First-principles data

PdNi5 (R32), spins alternating (10-10) planes by GGA-PBE -> magnetic moment per atom 0.00 μB/atom
ordered WS0.5Se1.5 (P3m1) by PBE+D3(BJ) (remark: without LO-TO splitting) -> highest phonon wavenumber at q = 0 (without LO–TO splitting) 412 1/cm